Relaxed structures from a DFT study of the etch step (*Si)2(*SiCl)SiCl + Cl(g) → (*Si)(*SiCl)SiCl2 + *Si• (Cl• breaking the Si-Si back bond; biaxially strained by -2%) on Si(100)-(2×1), with one Cl on each dimer atom

They can include metastable forms and reference structures, such as a clean host or a free molecule. Learned potentials proposed many of the starting structures, and made any amorphous part.

A slab (Cl8H16Si56), relaxed in r2SCAN+rVV10 with the first 32 atoms held:
80
Lattice="10.6541 0 0 0 10.6541 0 0 0 25" pbc="T T F"
H 0.789 0.789 6.004
H 6.115 0.788 6
H 1.874 1.874 6.004
H 7.203 1.876 6
H 3.453 3.453 6.004
H 8.778 3.451 6
H 4.538 4.538 6.004
H 9.866 4.539 6
H 0.788 6.115 6
H 6.116 6.116 6.004
H 1.876 7.203 6
H 7.201 7.201 6.004
H 3.451 8.778 6
H 8.78 8.78 6.004
H 4.539 9.866 6
H 9.865 9.865 6.004
Si 0 0 6.927
Si 5.327 0 6.927
Si 2.663 2.663 6.927
Si 7.99 2.663 6.927
Si 0 5.327 6.927
Si 5.327 5.327 6.927
Si 2.663 7.99 6.927
Si 7.99 7.99 6.927
Si 3.995 1.332 8.286
Si 9.322 1.332 8.286
Si 1.332 3.995 8.286
Si 6.659 3.995 8.286
Si 3.995 6.659 8.286
Si 9.322 6.659 8.286
Si 1.332 9.322 8.286
Si 6.659 9.322 8.286
Si 7.97 0.02 9.665
Si 5.347 2.643 9.665
Si 10.634 2.684 9.665
Si 2.643 5.347 9.665
Si 8.011 5.307 9.665
Si 0.02 7.97 9.665
Si 5.307 8.011 9.665
Si 2.684 10.634 9.665
Si 1.331 1.332 10.973
Si 3.995 3.995 10.973
Si 6.659 6.659 10.973
Si 9.322 9.322 10.973
Si 6.659 1.332 11.11
Si 9.322 3.995 11.11
Si 1.332 6.659 11.11
Si 3.995 9.322 11.11
Si 0 0 12.32
Si 2.663 2.664 12.32
Si 5.327 5.327 12.32
Si 7.99 7.991 12.32
Si 5.327 0 12.521
Si 7.99 2.663 12.521
Si 0 5.327 12.521
Si 2.663 7.99 12.521
Si 9.377 1.277 13.806
Si 3.94 1.387 13.805
Si 1.387 3.941 13.805
Si 6.604 4.05 13.805
Si 4.05 6.604 13.805
Si 9.267 6.714 13.805
Si 6.713 9.268 13.806
Si 1.277 9.377 13.806
Si 2.182 0.482 15.045
Si 0.482 2.182 15.045
Si 4.845 3.145 15.045
Si 3.145 4.845 15.046
Si 7.509 5.808 15.045
Si 5.809 7.509 15.046
Si 10.172 8.472 15.046
Si 8.472 10.172 15.045
Cl 7.971 0.019 16.975
Cl 5.347 2.643 16.975
Cl 10.635 2.683 16.976
Cl 2.643 5.346 16.976
Cl 8.011 5.307 16.975
Cl 0.019 7.97 16.976
Cl 5.307 8.009 16.976
Cl 2.684 10.634 16.975

A slab (Cl9H16Si56, net moment 1 μB), relaxed in r2SCAN+rVV10 with the first 32 atoms held:
81
Lattice="10.6541 0 0 0 10.6541 0 0 0 25" pbc="T T F"
H 0.789 0.789 6.004
H 6.115 0.788 6
H 1.874 1.874 6.004
H 7.203 1.876 6
H 3.453 3.453 6.004
H 8.778 3.451 6
H 4.538 4.538 6.004
H 9.866 4.539 6
H 0.788 6.115 6
H 6.116 6.116 6.004
H 1.876 7.203 6
H 7.201 7.201 6.004
H 3.451 8.778 6
H 8.78 8.78 6.004
H 4.539 9.866 6
H 9.865 9.865 6.004
Si 0 0 6.927
Si 5.327 0 6.927
Si 2.663 2.663 6.927
Si 7.99 2.663 6.927
Si 0 5.327 6.927
Si 5.327 5.327 6.927
Si 2.663 7.99 6.927
Si 7.99 7.99 6.927
Si 3.995 1.332 8.286
Si 9.322 1.332 8.286
Si 1.332 3.995 8.286
Si 6.659 3.995 8.286
Si 3.995 6.659 8.286
Si 9.322 6.659 8.286
Si 1.332 9.322 8.286
Si 6.659 9.322 8.286
Si 7.975 0.018 9.665
Si 5.335 2.651 9.677
Si 10.643 2.676 9.665
Si 2.651 5.339 9.665
Si 8.015 5.305 9.665
Si 0.022 7.966 9.664
Si 5.309 8.006 9.665
Si 2.676 10.646 9.676
Si 1.348 1.367 11.012
Si 3.96 3.98 11.012
Si 6.667 6.658 10.975
Si 9.324 9.314 10.975
Si 6.672 1.345 11.102
Si 9.346 4.002 11.101
Si 1.325 6.635 11.101
Si 3.982 9.31 11.102
Si 5.334 5.318 12.313
Si 8.009 7.973 12.328
Si 0.009 10.648 12.312
Si 2.572 2.757 12.419
Si 5.316 0.011 12.486
Si 8.025 2.674 12.524
Si 2.654 7.957 12.524
Si 0.011 5.317 12.55
Si 9.406 1.279 13.801
Si 3.927 1.402 13.759
Si 6.633 4.057 13.793
Si 4.05 6.577 13.801
Si 1.271 9.35 13.792
Si 6.703 9.28 13.759
Si 9.278 6.704 13.877
Si 1.239 4.089 14.203
Si 2.24 0.417 15.036
Si 4.912 3.088 15.037
Si 5.788 7.543 15.027
Si 8.44 10.196 15.026
Si 0.523 2.052 15.142
Si 3.278 4.806 15.143
Si 7.456 5.839 15.081
Si 10.144 8.527 15.081
Cl 0.117 5.214 15.805
Cl 7.871 0.01 16.939
Cl 5.438 2.509 16.932
Cl 5.319 8.113 16.94
Cl 2.819 10.544 16.931
Cl 10.652 2.176 17.126
Cl 3.155 5.33 17.127
Cl 7.73 5.367 17.059
Cl 10.615 8.252 17.059

A slab (Cl9H16Si56), relaxed in r2SCAN+rVV10 with the first 32 atoms held:
81
Lattice="10.6541 0 0 0 10.6541 0 0 0 25" pbc="T T F"
H 0.789 0.789 6.004
H 6.115 0.788 6
H 1.874 1.874 6.004
H 7.203 1.876 6
H 3.453 3.453 6.004
H 8.778 3.451 6
H 4.538 4.538 6.004
H 9.866 4.539 6
H 0.788 6.115 6
H 6.116 6.116 6.004
H 1.876 7.203 6
H 7.201 7.201 6.004
H 3.451 8.778 6
H 8.78 8.78 6.004
H 4.539 9.866 6
H 9.865 9.865 6.004
Si 0 0 6.927
Si 5.327 0 6.927
Si 2.663 2.663 6.927
Si 7.99 2.663 6.927
Si 0 5.327 6.927
Si 5.327 5.327 6.927
Si 2.663 7.99 6.927
Si 7.99 7.99 6.927
Si 3.995 1.332 8.286
Si 9.322 1.332 8.286
Si 1.332 3.995 8.286
Si 6.659 3.995 8.286
Si 3.995 6.659 8.286
Si 9.322 6.659 8.286
Si 1.332 9.322 8.286
Si 6.659 9.322 8.286
Si 7.966 0.02 9.669
Si 5.338 2.643 9.66
Si 10.642 2.68 9.67
Si 8.022 5.303 9.659
Si 2.642 5.35 9.672
Si 0.023 7.963 9.66
Si 5.301 8.021 9.67
Si 2.679 10.636 9.671
Si 6.668 6.663 10.948
Si 1.335 1.334 10.994
Si 3.988 3.987 10.975
Si 9.324 9.312 10.961
Si 6.638 1.33 11.106
Si 9.343 4.004 11.111
Si 1.337 6.671 11.12
Si 3.981 9.323 11.127
Si 5.34 5.327 12.286
Si 7.989 7.985 12.309
Si 0.01 10.619 12.314
Si 2.653 2.681 12.355
Si 5.287 0.028 12.548
Si 7.992 2.665 12.491
Si 0.018 5.339 12.552
Si 2.672 7.971 12.574
Si 9.353 1.249 13.743
Si 6.638 4.08 13.764
Si 4.036 6.508 13.794
Si 9.282 6.74 13.816
Si 6.67 9.244 13.766
Si 3.927 1.443 13.871
Si 1.403 3.962 13.859
Si 1.29 9.389 13.851
Si 7.523 5.828 15.04
Si 5.784 7.465 15.034
Si 8.425 10.164 15.021
Si 2.155 0.521 15.113
Si 0.395 2.175 15.053
Si 4.945 3.205 15.08
Si 10.144 8.513 15.073
Si 3.034 4.694 15.429
Cl 2.434 6.482 16.375
Cl 5.781 2.521 16.828
Cl 10.144 2.63 16.839
Cl 7.978 5.382 16.991
Cl 5.395 8.031 16.967
Cl 2.655 10.558 17.006
Cl 7.922 10.583 16.961
Cl 10.423 8.137 17.073
Cl 2.61 3.493 17.151

A slab (Cl9H16Si56, net moment 1 μB), relaxed in r2SCAN+rVV10 with the first 32 atoms held:
81
Lattice="10.6541 0 0 0 10.6541 0 0 0 25" pbc="T T F"
H 0.789 0.789 6.004
H 6.115 0.788 6
H 1.874 1.874 6.004
H 7.203 1.876 6
H 3.453 3.453 6.004
H 8.778 3.451 6
H 4.538 4.538 6.004
H 9.866 4.539 6
H 0.788 6.115 6
H 6.116 6.116 6.004
H 1.876 7.203 6
H 7.201 7.201 6.004
H 3.451 8.778 6
H 8.78 8.78 6.004
H 4.539 9.866 6
H 9.865 9.865 6.004
Si 0 0 6.927
Si 5.327 0 6.927
Si 2.663 2.663 6.927
Si 7.99 2.663 6.927
Si 0 5.327 6.927
Si 5.327 5.327 6.927
Si 2.663 7.99 6.927
Si 7.99 7.99 6.927
Si 3.995 1.332 8.286
Si 9.322 1.332 8.286
Si 1.332 3.995 8.286
Si 6.659 3.995 8.286
Si 3.995 6.659 8.286
Si 9.322 6.659 8.286
Si 1.332 9.322 8.286
Si 6.659 9.322 8.286
Si 7.97 0.021 9.665
Si 5.348 2.643 9.666
Si 10.633 2.684 9.666
Si 2.643 5.348 9.664
Si 8.01 5.307 9.665
Si 0.021 7.971 9.666
Si 5.307 8.012 9.666
Si 2.684 10.633 9.665
Si 1.331 1.329 10.972
Si 3.995 3.996 10.973
Si 6.659 6.659 10.974
Si 9.322 9.323 10.973
Si 6.659 1.331 11.111
Si 9.32 3.995 11.11
Si 1.334 6.659 11.11
Si 3.995 9.324 11.112
Si -0.001 0 12.322
Si 2.662 2.664 12.319
Si 5.326 5.328 12.32
Si 7.99 7.992 12.32
Si 5.329 0 12.528
Si 7.99 2.662 12.524
Si 10.653 5.327 12.519
Si 2.665 7.99 12.525
Si 9.377 1.275 13.808
Si 3.934 1.385 13.808
Si 1.381 3.935 13.801
Si 6.604 4.053 13.806
Si 4.054 6.605 13.809
Si 9.268 6.716 13.802
Si 6.711 9.261 13.811
Si 1.275 9.377 13.806
Si 4.835 3.162 15.044
Si 3.125 4.856 15.046
Si 7.518 5.806 15.05
Si 8.469 10.171 15.048
Si 2.179 0.48 15.053
Si 0.479 2.18 15.054
Si 5.812 7.502 15.061
Si 10.171 8.473 15.051
Cl 7.963 0.021 16.972
Cl 5.312 2.624 16.978
Cl 10.638 2.675 16.982
Cl 8.043 5.281 16.957
Cl 2.6 5.358 16.958
Cl 0.013 7.978 16.979
Cl 5.31 7.992 16.987
Cl 2.69 10.623 16.974
Cl 5.281 4.512 19.196

A slab (Cl9H16Si56, net moment 1 μB), relaxed in r2SCAN+rVV10 with the first 32 atoms held:
81
Lattice="10.6541 0 0 0 10.6541 0 0 0 25" pbc="T T F"
H 0.789 0.789 6.004
H 6.115 0.788 6
H 1.874 1.874 6.004
H 7.203 1.876 6
H 3.453 3.453 6.004
H 8.778 3.451 6
H 4.538 4.538 6.004
H 9.866 4.539 6
H 0.788 6.115 6
H 6.116 6.116 6.004
H 1.876 7.203 6
H 7.201 7.201 6.004
H 3.451 8.778 6
H 8.78 8.78 6.004
H 4.539 9.866 6
H 9.865 9.865 6.004
Si 0 0 6.927
Si 5.327 0 6.927
Si 2.663 2.663 6.927
Si 7.99 2.663 6.927
Si 0 5.327 6.927
Si 5.327 5.327 6.927
Si 2.663 7.99 6.927
Si 7.99 7.99 6.927
Si 3.995 1.332 8.286
Si 9.322 1.332 8.286
Si 1.332 3.995 8.286
Si 6.659 3.995 8.286
Si 3.995 6.659 8.286
Si 9.322 6.659 8.286
Si 1.332 9.322 8.286
Si 6.659 9.322 8.286
Si 7.969 0.025 9.666
Si 5.347 2.651 9.66
Si 10.625 2.688 9.666
Si 2.642 5.349 9.668
Si 8.003 5.312 9.668
Si 0.03 7.967 9.658
Si 5.309 8.004 9.669
Si 2.691 10.619 9.664
Si 1.327 1.322 10.948
Si 4.008 4.008 10.974
Si 6.653 6.656 10.994
Si 9.336 9.323 10.954
Si 6.656 1.348 11.106
Si 9.31 4.001 11.116
Si 1.329 6.656 11.118
Si 3.99 9.296 11.122
Si 2.67 2.654 12.281
Si 8.022 7.99 12.303
Si 0.006 10.653 12.307
Si 5.314 5.334 12.36
Si 5.326 0 12.494
Si 7.965 2.691 12.541
Si 10.65 5.33 12.532
Si 2.658 7.962 12.559
Si 1.406 3.922 13.744
Si 6.756 9.301 13.745
Si 9.393 1.305 13.771
Si 3.904 1.356 13.766
Si 9.255 6.708 13.827
Si 1.261 9.366 13.809
Si 6.567 4.063 13.867
Si 4.052 6.589 13.878
Si 2.157 0.474 15.038
Si 0.498 2.195 15.027
Si 5.831 7.61 15.033
Si 10.15 8.488 15.05
Si 8.492 10.205 15.023
Si 4.823 3.029 15.076
Si 7.489 5.843 15.097
Si 3.474 4.991 15.532
Cl 1.605 5.399 16.367
Cl 5.518 2.189 16.818
Cl 5.327 8.519 16.81
Cl 2.598 0.043 16.996
Cl 8.089 0.008 16.982
Cl 10.57 2.58 16.957
Cl 8.132 5.344 16.985
Cl 10.577 8.149 17.033
Cl 4.609 5.401 17.248

A slab (Cl9H16Si56, net moment 1 μB), relaxed in r2SCAN+rVV10 with the first 32 atoms held:
81
Lattice="10.6541 0 0 0 10.6541 0 0 0 27.5" pbc="T T F"
H 0.789 0.789 6.004
H 6.115 0.788 6
H 1.874 1.874 6.004
H 7.203 1.876 6
H 3.453 3.453 6.004
H 8.778 3.451 6
H 4.538 4.538 6.004
H 9.866 4.539 6
H 0.788 6.115 6
H 6.116 6.116 6.004
H 1.876 7.203 6
H 7.201 7.201 6.004
H 3.451 8.778 6
H 8.78 8.78 6.004
H 4.539 9.866 6
H 9.865 9.865 6.004
Si 0 0 6.927
Si 5.327 0 6.927
Si 2.663 2.663 6.927
Si 7.99 2.663 6.927
Si 0 5.327 6.927
Si 5.327 5.327 6.927
Si 2.663 7.99 6.927
Si 7.99 7.99 6.927
Si 3.995 1.332 8.286
Si 9.322 1.332 8.286
Si 1.332 3.995 8.286
Si 6.659 3.995 8.286
Si 3.995 6.659 8.286
Si 9.322 6.659 8.286
Si 1.332 9.322 8.286
Si 6.659 9.322 8.286
Si 7.975 0.018 9.665
Si 5.335 2.651 9.677
Si 10.643 2.676 9.665
Si 2.651 5.339 9.665
Si 8.015 5.305 9.665
Si 0.022 7.966 9.664
Si 5.309 8.006 9.665
Si 2.676 10.646 9.676
Si 1.348 1.367 11.012
Si 3.96 3.98 11.012
Si 6.667 6.658 10.975
Si 9.324 9.314 10.975
Si 6.672 1.345 11.102
Si 9.346 4.002 11.101
Si 1.325 6.635 11.101
Si 3.982 9.31 11.102
Si 5.334 5.318 12.313
Si 8.009 7.973 12.328
Si 0.009 10.648 12.312
Si 2.572 2.757 12.419
Si 5.316 0.011 12.486
Si 8.025 2.674 12.524
Si 2.654 7.957 12.524
Si 0.011 5.317 12.55
Si 9.406 1.279 13.801
Si 3.927 1.402 13.759
Si 6.633 4.057 13.793
Si 4.05 6.577 13.801
Si 1.271 9.35 13.792
Si 6.703 9.28 13.759
Si 9.278 6.704 13.877
Si 1.239 4.089 14.203
Si 2.24 0.417 15.036
Si 4.912 3.088 15.037
Si 5.788 7.543 15.027
Si 8.44 10.196 15.026
Si 0.523 2.052 15.142
Si 3.278 4.806 15.143
Si 7.456 5.839 15.081
Si 10.144 8.527 15.081
Cl 0.117 5.214 15.805
Cl 7.871 0.01 16.939
Cl 5.438 2.509 16.932
Cl 5.319 8.113 16.94
Cl 2.819 10.544 16.931
Cl 10.653 2.176 17.126
Cl 3.155 5.33 17.127
Cl 7.73 5.367 17.059
Cl 10.615 8.252 17.059

A slab (Cl9H16Si56), relaxed in r2SCAN+rVV10 with the first 32 atoms held:
81
Lattice="10.6541 0 0 0 10.6541 0 0 0 27.5" pbc="T T F"
H 0.789 0.789 6.004
H 6.115 0.788 6
H 1.874 1.874 6.004
H 7.203 1.876 6
H 3.453 3.453 6.004
H 8.778 3.451 6
H 4.538 4.538 6.004
H 9.866 4.539 6
H 0.788 6.115 6
H 6.116 6.116 6.004
H 1.876 7.203 6
H 7.201 7.201 6.004
H 3.451 8.778 6
H 8.78 8.78 6.004
H 4.539 9.866 6
H 9.865 9.865 6.004
Si 0 0 6.927
Si 5.327 0 6.927
Si 2.663 2.663 6.927
Si 7.99 2.663 6.927
Si 0 5.327 6.927
Si 5.327 5.327 6.927
Si 2.663 7.99 6.927
Si 7.99 7.99 6.927
Si 3.995 1.332 8.286
Si 9.322 1.332 8.286
Si 1.332 3.995 8.286
Si 6.659 3.995 8.286
Si 3.995 6.659 8.286
Si 9.322 6.659 8.286
Si 1.332 9.322 8.286
Si 6.659 9.322 8.286
Si 7.966 0.02 9.669
Si 5.338 2.643 9.66
Si 10.642 2.68 9.67
Si 8.022 5.303 9.659
Si 2.642 5.35 9.672
Si 0.023 7.963 9.66
Si 5.301 8.021 9.67
Si 2.679 10.636 9.671
Si 6.668 6.663 10.948
Si 1.336 1.334 10.994
Si 3.988 3.987 10.975
Si 9.324 9.312 10.961
Si 6.638 1.33 11.106
Si 9.343 4.004 11.111
Si 1.337 6.671 11.12
Si 3.981 9.323 11.127
Si 5.34 5.327 12.286
Si 7.989 7.985 12.309
Si 0.01 10.619 12.314
Si 2.653 2.681 12.355
Si 5.287 0.028 12.548
Si 7.992 2.665 12.491
Si 0.018 5.339 12.552
Si 2.672 7.971 12.574
Si 9.353 1.249 13.743
Si 6.638 4.08 13.764
Si 4.036 6.508 13.794
Si 9.282 6.74 13.816
Si 6.67 9.244 13.766
Si 3.927 1.443 13.871
Si 1.403 3.962 13.859
Si 1.29 9.389 13.851
Si 7.523 5.828 15.04
Si 5.784 7.466 15.034
Si 8.425 10.164 15.021
Si 2.155 0.521 15.113
Si 0.395 2.174 15.053
Si 4.945 3.205 15.08
Si 10.144 8.513 15.073
Si 3.034 4.694 15.43
Cl 2.434 6.482 16.375
Cl 5.781 2.521 16.828
Cl 10.144 2.63 16.839
Cl 7.978 5.382 16.991
Cl 5.396 8.031 16.967
Cl 2.655 10.558 17.006
Cl 7.922 10.582 16.961
Cl 10.423 8.136 17.073
Cl 2.61 3.492 17.151

A slab (Cl9H16Si56, net moment 1 μB), relaxed in r2SCAN+rVV10 with the first 32 atoms held:
81
Lattice="10.6541 0 0 0 10.6541 0 0 0 27.5" pbc="T T F"
H 0.789 0.789 6.004
H 6.115 0.788 6
H 1.874 1.874 6.004
H 7.203 1.876 6
H 3.453 3.453 6.004
H 8.778 3.451 6
H 4.538 4.538 6.004
H 9.866 4.539 6
H 0.788 6.115 6
H 6.116 6.116 6.004
H 1.876 7.203 6
H 7.201 7.201 6.004
H 3.451 8.778 6
H 8.78 8.78 6.004
H 4.539 9.866 6
H 9.865 9.865 6.004
Si 0 0 6.927
Si 5.327 0 6.927
Si 2.663 2.663 6.927
Si 7.99 2.663 6.927
Si 0 5.327 6.927
Si 5.327 5.327 6.927
Si 2.663 7.99 6.927
Si 7.99 7.99 6.927
Si 3.995 1.332 8.286
Si 9.322 1.332 8.286
Si 1.332 3.995 8.286
Si 6.659 3.995 8.286
Si 3.995 6.659 8.286
Si 9.322 6.659 8.286
Si 1.332 9.322 8.286
Si 6.659 9.322 8.286
Si 7.97 0.021 9.665
Si 5.348 2.643 9.666
Si 10.633 2.684 9.666
Si 2.643 5.348 9.664
Si 8.01 5.307 9.665
Si 0.021 7.971 9.666
Si 5.307 8.012 9.666
Si 2.684 10.633 9.665
Si 1.331 1.329 10.972
Si 3.995 3.996 10.973
Si 6.659 6.659 10.974
Si 9.322 9.323 10.973
Si 6.659 1.331 11.111
Si 9.32 3.995 11.11
Si 1.334 6.659 11.11
Si 3.995 9.324 11.112
Si -0.001 0 12.321
Si 2.662 2.664 12.319
Si 5.326 5.328 12.32
Si 7.99 7.992 12.32
Si 5.329 0 12.528
Si 7.99 2.662 12.524
Si 10.653 5.327 12.519
Si 2.665 7.99 12.525
Si 9.377 1.275 13.808
Si 3.934 1.385 13.808
Si 1.381 3.935 13.801
Si 6.604 4.053 13.806
Si 4.054 6.605 13.809
Si 9.268 6.716 13.802
Si 6.711 9.261 13.811
Si 1.275 9.377 13.806
Si 4.835 3.162 15.044
Si 3.125 4.856 15.046
Si 7.518 5.806 15.05
Si 8.469 10.171 15.048
Si 2.179 0.48 15.053
Si 0.479 2.18 15.054
Si 5.812 7.502 15.061
Si 10.171 8.473 15.051
Cl 7.963 0.021 16.972
Cl 5.312 2.624 16.978
Cl 10.638 2.675 16.982
Cl 8.043 5.281 16.957
Cl 2.6 5.358 16.958
Cl 0.013 7.978 16.979
Cl 5.31 7.992 16.987
Cl 2.69 10.623 16.974
Cl 5.281 4.512 19.196

A slab (Cl9H16Si56, net moment 1 μB), relaxed in r2SCAN+rVV10 with the first 32 atoms held:
81
Lattice="10.6541 0 0 0 10.6541 0 0 0 27.5" pbc="T T F"
H 0.789 0.789 6.004
H 6.115 0.788 6
H 1.874 1.874 6.004
H 7.203 1.876 6
H 3.453 3.453 6.004
H 8.778 3.451 6
H 4.538 4.538 6.004
H 9.866 4.539 6
H 0.788 6.115 6
H 6.116 6.116 6.004
H 1.876 7.203 6
H 7.201 7.201 6.004
H 3.451 8.778 6
H 8.78 8.78 6.004
H 4.539 9.866 6
H 9.865 9.865 6.004
Si 0 0 6.927
Si 5.327 0 6.927
Si 2.663 2.663 6.927
Si 7.99 2.663 6.927
Si 0 5.327 6.927
Si 5.327 5.327 6.927
Si 2.663 7.99 6.927
Si 7.99 7.99 6.927
Si 3.995 1.332 8.286
Si 9.322 1.332 8.286
Si 1.332 3.995 8.286
Si 6.659 3.995 8.286
Si 3.995 6.659 8.286
Si 9.322 6.659 8.286
Si 1.332 9.322 8.286
Si 6.659 9.322 8.286
Si 7.972 0.016 9.664
Si 5.339 2.656 9.677
Si 10.638 2.682 9.664
Si 2.652 5.34 9.665
Si 7.999 5.315 9.677
Si 0.025 7.969 9.665
Si 5.315 8.002 9.665
Si 2.686 10.629 9.665
Si 1.334 1.324 10.974
Si 4.011 4.031 11.012
Si 6.623 6.643 11.012
Si 9.33 9.32 10.974
Si 6.646 1.319 11.101
Si 9.335 4.008 11.102
Si 1.356 6.665 11.102
Si 3.989 9.298 11.102
Si 2.672 2.657 12.313
Si 7.997 7.982 12.313
Si 0.016 10.639 12.326
Si 5.233 5.422 12.419
Si 7.979 2.675 12.486
Si 0.034 5.337 12.523
Si 5.317 10.62 12.524
Si 2.674 7.98 12.551
Si 9.365 1.289 13.76
Si 3.935 1.358 13.792
Si 1.414 3.942 13.802
Si 6.589 4.065 13.758
Si 9.296 6.72 13.792
Si 6.712 9.24 13.802
Si 1.284 9.37 13.87
Si 3.899 6.755 14.208
Si 0.449 2.203 15.027
Si 4.904 3.078 15.035
Si 7.576 5.75 15.034
Si 8.451 10.205 15.027
Si 2.153 0.533 15.078
Si 3.186 4.713 15.142
Si 5.941 7.467 15.142
Si 10.121 8.501 15.078
Cl 2.784 7.873 15.809
Cl 7.986 0.118 16.941
Cl 5.485 2.549 16.928
Cl 10.537 2.668 16.941
Cl 8.105 5.169 16.928
Cl 2.623 0.259 17.057
Cl 2.663 4.835 17.126
Cl 5.82 7.991 17.126
Cl 10.395 8.03 17.056

A slab (Cl9H16Si56, net moment 1 μB), relaxed in r2SCAN+rVV10 with the first 32 atoms held:
81
Lattice="10.6541 0 0 0 10.6541 0 0 0 27.5" pbc="T T F"
H 0.789 0.789 6.004
H 6.115 0.788 6
H 1.874 1.874 6.004
H 7.203 1.876 6
H 3.453 3.453 6.004
H 8.778 3.451 6
H 4.538 4.538 6.004
H 9.866 4.539 6
H 0.788 6.115 6
H 6.116 6.116 6.004
H 1.876 7.203 6
H 7.201 7.201 6.004
H 3.451 8.778 6
H 8.78 8.78 6.004
H 4.539 9.866 6
H 9.865 9.865 6.004
Si 0 0 6.927
Si 5.327 0 6.927
Si 2.663 2.663 6.927
Si 7.99 2.663 6.927
Si 0 5.327 6.927
Si 5.327 5.327 6.927
Si 2.663 7.99 6.927
Si 7.99 7.99 6.927
Si 3.995 1.332 8.286
Si 9.322 1.332 8.286
Si 1.332 3.995 8.286
Si 6.659 3.995 8.286
Si 3.995 6.659 8.286
Si 9.322 6.659 8.286
Si 1.332 9.322 8.286
Si 6.659 9.322 8.286
Si 7.971 0.02 9.667
Si 5.347 2.643 9.666
Si 10.634 2.684 9.666
Si 2.643 5.347 9.667
Si 8.011 5.307 9.667
Si 0.02 7.97 9.667
Si 5.306 8.011 9.666
Si 2.684 10.634 9.667
Si 1.331 1.331 10.974
Si 3.995 3.995 10.974
Si 6.658 6.659 10.974
Si 9.322 9.322 10.975
Si 6.658 1.331 11.111
Si 9.323 3.996 11.11
Si 1.332 6.659 11.112
Si 3.995 9.322 11.111
Si 0 0 12.322
Si 2.663 2.663 12.321
Si 5.327 5.327 12.321
Si 7.989 7.991 12.322
Si 5.327 -0.001 12.529
Si 7.991 2.664 12.527
Si 0 5.326 12.53
Si 2.664 7.991 12.53
Si 9.378 1.276 13.808
Si 3.938 1.387 13.808
Si 1.389 3.937 13.807
Si 6.603 4.051 13.806
Si 4.051 6.6 13.809
Si 9.264 6.716 13.806
Si 6.714 9.265 13.811
Si 1.273 9.378 13.809
Si 2.179 0.482 15.058
Si 0.479 2.182 15.063
Si 4.845 3.146 15.056
Si 3.144 4.844 15.062
Si 7.51 5.805 15.062
Si 5.81 7.505 15.059
Si 10.172 8.469 15.063
Si 8.475 10.171 15.058
Cl 7.973 0.025 16.98
Cl 5.356 2.64 16.976
Cl 10.629 2.692 16.979
Cl 2.625 5.335 16.979
Cl 8.025 5.3 16.976
Cl 0.01 7.948 16.977
Cl 5.303 8.008 16.981
Cl 2.686 10.627 16.978
Cl 10.544 5.151 19.225

A slab (Cl9H16Si56, net moment 1 μB), relaxed in r2SCAN+rVV10 with the first 32 atoms held:
81
Lattice="10.6541 0 0 0 10.6541 0 0 0 27.5" pbc="T T F"
H 0.789 0.789 6.004
H 6.115 0.788 6
H 1.874 1.874 6.004
H 7.203 1.876 6
H 3.453 3.453 6.004
H 8.778 3.451 6
H 4.538 4.538 6.004
H 9.866 4.539 6
H 0.788 6.115 6
H 6.116 6.116 6.004
H 1.876 7.203 6
H 7.201 7.201 6.004
H 3.451 8.778 6
H 8.78 8.78 6.004
H 4.539 9.866 6
H 9.865 9.865 6.004
Si 0 0 6.927
Si 5.327 0 6.927
Si 2.663 2.663 6.927
Si 7.99 2.663 6.927
Si 0 5.327 6.927
Si 5.327 5.327 6.927
Si 2.663 7.99 6.927
Si 7.99 7.99 6.927
Si 3.995 1.332 8.286
Si 9.322 1.332 8.286
Si 1.332 3.995 8.286
Si 6.659 3.995 8.286
Si 3.995 6.659 8.286
Si 9.322 6.659 8.286
Si 1.332 9.322 8.286
Si 6.659 9.322 8.286
Si 7.969 0.025 9.666
Si 5.347 2.651 9.66
Si 10.625 2.688 9.666
Si 2.642 5.349 9.668
Si 8.003 5.312 9.668
Si 0.03 7.967 9.658
Si 5.309 8.004 9.669
Si 2.691 10.619 9.664
Si 1.327 1.322 10.948
Si 4.008 4.008 10.974
Si 6.653 6.656 10.994
Si 9.336 9.323 10.954
Si 6.656 1.348 11.106
Si 9.31 4.001 11.116
Si 1.329 6.656 11.118
Si 3.99 9.296 11.122
Si 2.67 2.654 12.281
Si 8.022 7.99 12.303
Si 0.006 10.653 12.307
Si 5.315 5.334 12.36
Si 5.326 0 12.494
Si 7.965 2.691 12.541
Si 10.65 5.33 12.532
Si 2.658 7.962 12.559
Si 1.407 3.922 13.744
Si 6.756 9.301 13.745
Si 9.393 1.305 13.771
Si 3.904 1.356 13.766
Si 9.255 6.708 13.827
Si 1.261 9.366 13.809
Si 6.567 4.063 13.866
Si 4.052 6.589 13.878
Si 2.157 0.474 15.038
Si 0.498 2.195 15.027
Si 5.831 7.61 15.033
Si 10.15 8.488 15.05
Si 8.492 10.205 15.023
Si 4.823 3.029 15.076
Si 7.489 5.843 15.097
Si 3.474 4.991 15.532
Cl 1.605 5.4 16.367
Cl 5.518 2.189 16.818
Cl 5.327 8.519 16.81
Cl 2.598 0.043 16.996
Cl 8.089 0.008 16.982
Cl 10.57 2.58 16.957
Cl 8.132 5.344 16.985
Cl 10.577 8.149 17.033
Cl 4.609 5.401 17.248
